First-principles data

reaction Ru(acac)2(CO)2* → Ru(acac)2(CO)* + CO* on Ru(0001) precovered with 1.9 acac per nm², 1.59 nm² cell, acac: acetylacetonate by harmonic transition-state theory on optB88-vdW//rev-vdW-DF2 (remark: the same calculation in rev-vdW-DF2 missed its lab check on clean surfaces' barriers; the saddle has no imaginary mode on a rigid slab; any barrier to entering the layer is left out; may be too fast, as any rise to the separated fragments isn't counted) → log10 of the reaction probability per collision from the gas (300 °C, if the layer doesn't block it) 0.0
reaction Rh(acac)(cod)* → Rh(CH3C(O)CHC(CH2)O)(cod)* + H* on Rh(111) precovered with 5.7 NH per nm², 1.57 nm² cell, acac: acetylacetonate, cod: 1,5-cyclooctadiene by harmonic transition-state theory on optB88-vdW//rev-vdW-DF2 (remark: the same calculation in rev-vdW-DF2 missed its lab check on clean surfaces' barriers; any barrier to entering the layer is left out; may be too fast, as any rise to the separated fragments isn't counted) → log10 of the reaction probability per collision from the gas (300 °C, if the layer doesn't block it) -7.1
MoCl4(a) → MoCl3(a) + Cl(a) on the Mo(110) surface with a preadsorbed boron density of 23.2 atoms/nm², surface cell area 1.12 nm² by harmonic transition-state theory on RPBE//rev-vdW-DF2 (remark: the barrier may be too low, as DFT didn't follow the whole path; may be too fast, as any rise to the separated fragments isn't counted) → log10 of the reaction probability per collision from the gas (300 °C) 0.0
reaction Cu(dmap)2* → Cu(CH3N(CH3)CH2C(CH3)O)(dmap)* + H* on Al-terminated θ-CuAl2(001) precovered with 15.9 Al per nm², 1.83 nm² cell, dmap: 1-dimethylamino-2-propoxide by harmonic transition-state theory on optB88-vdW//rev-vdW-DF2 (remark: the same calculation in rev-vdW-DF2 missed its lab check on clean surfaces' barriers; may be too fast, as any rise to the separated fragments isn't counted) → log10 of the reaction probability per collision from the gas (300 °C) 0.0
surface step cyclo[CH(SiCl3)CHCHCHCH]* → (Cp)* + SiCl3* on the Si-terminated C54-TiSi2(111) surface by harmonic transition-state theory on RPBE//rev-vdW-DF2 (remark: a lower path, on which other bonds change too, may exist) → log10 of the reaction probability per collision from the gas (300 °C) -22.9
N2H4(a) → NH2NH(a) + H(a) on the Ir(111) surface with a preadsorbed fluorine density of 13.6 atoms/nm², surface cell area 1.03 nm² by harmonic transition-state theory on r2SCAN+rVV10//rev-vdW-DF2 (remark: the same calculation in rev-vdW-DF2 missed its lab check on clean surfaces' barriers; any barrier to entering the layer is left out) → log10 of the reaction probability per collision from the gas (300 °C, if the layer doesn't block it) 0.0
the reaction HI* → H* + I* on Si-terminated tetragonal MoSi2(112) precovered with 14.5 O per nm², 1.24 nm² cell by harmonic transition-state theory on rev-vdW-DF2 (remark: this method missed its lab check on clean surfaces' barriers; the layer has a lower arrangement that the search missed; the surface itself rearranges; may include a further rebuilding of the surface; any barrier to entering the layer is left out) → log10 of the reaction probability per collision from the gas (300 °C, if the layer doesn't block it) 0.0